* Bi6TeO12 in #148, temperature: 300: Boltzmann equation in PET-MAD, on a structure that the potential relaxed and DFT didn't phonon mean-free-path at a normalised accumulated thermal conductivity of 0.5 at 300 K (Peierls–Boltzmann equation, ML interatomic potential) 21.3 nm
* MgZnAsI in P-3m1, temperature: 300: Boltzmann equation in PET-MAD, on a structure that the potential relaxed and DFT didn't phonon mean-free-path at a normalised accumulated thermal conductivity of 0.5 at 300 K (Peierls–Boltzmann equation, ML interatomic potential) 13.8 nm